At the r²SCAN+rVV10 level, a gain peak (mostly the rock of CH3 bonded to C; the lower in wavenumber of 2 such) in the infrared difference spectrum (after less before, reacting groups only, field normal to the surface, 20 cm-1 line width) of the step Hf(NEtMe)4 → Hf(NEtMe)3* + NEtMe* on bare Si(100), with buckled dimers (p(2×2)) (1.2 nm² cell) (remark: not checked against measurements; this method's intensities are noisy on Si and Ge, and weak ones by twofold or more; the product may have lower forms) shows an infrared intensity per cell of a single line as high as the gain peak of 10 km/mol.

According to r²SCAN+rVV10, a gain peak (mostly the antisymmetric Si-O stretch of O bonded to two Si) in the infrared difference spectrum (after less before, reacting groups only, field normal to the surface, 20 cm-1 line width) of the step O-H* + SiMe3(OEt) → O-SiMe3* + EtOH on amorphous SiO2 with 4.1 OH per nm² (1.5 nm² cell) (remark: not checked against measurements; one small patch, and a learned potential made the glass; the product may have lower forms) has an infrared intensity per cell of a single line as high as the gain peak of 150 km/mol.